Simulation summary

amorphous Ga2O3, O atom (bonded to 3 Ga; 3.12 Å from the defect) at interstitial H (charge +1; as a hydroxyl; nearest metals Ga at 2.5 Å, Ga at 2.5 Å, Ga at 2.6 Å, Ga at 2.8 Å and Ga at 2.8 Å) / LAK on r2SCAN geometries (remark: such values missed their lab check; a learned potential made the glass) / quadrupole coupling C_Q of ¹⁷O: 5.33 MHz